Computed values

## MgHgO2 (R-3m)
HSEsol results
volume: 13 Å³ per atom

## Cu2SiTe3 (Cmc2_1, No. 36)
r2SCAN+rVV10 results
bulk modulus: 61 GPa

## Ag2Al2Te3Se (C2)
an optimally tuned hybrid (PBE-based, with a spin-orbit correction) results
theoretical excess of the least direct gap over the band gap, by the optimally tuned hybrid: 0.00 eV

## InS (P6_3/mmc, No. 194)
strained cells' stresses (r2SCAN+rVV10) results
longitudinal modulus, as AMSET was given it: 55 GPa

## zinc-blende MgS, carriers: both
a model fitted to full electron-phonon transport (PBEsol, on bands fitted to HSE06's) results
best power factor with electrons, as a mean over directions, by a model fitted to full matrix elements: 3.4 μW/(cm K²)

## Ba2AsCl (R-3m, No. 166)
r2SCAN+rVV10 results
shear modulus: 18 GPa
Young's modulus: 44 GPa

## (110)-oriented zinc-blende CdS surface
r2SCAN+rVV10 results
surface energy: 0.6 J/m²

## Ti4ON3 (Pm-3m, No. 221)
r2SCAN+DMFT at 600 K with no U on the anions, paramagnetic, from the conductivity under 0.5 eV results
plasma energy of the conductivity under 0.5 eV by DMFT: 7.19 eV